{"compound": "zinc-blende Si₀.₅Ge₀.₅", "system": "antimony-phosphorus pair (SbSi–PGe), an ordered alloy, charge +1, spin 1/2, about C3v symmetry, nucleus: Ge with 4 Si at 2.39 to 2.40 Å, 8.19 Å from the atom with the most spin, mean of 3 alike", "method": "HSE06", "remark": "the isotropic part lacks core polarization", "⁷³Ge A-tensor principal component with the smallest absolute value [MHz]": -11.3, "intermediate-magnitude principal value of the ⁷³Ge hyperfine tensor [MHz]": -11.5, "principal component of A(⁷³Ge) with the largest absolute value [MHz]": -13.1}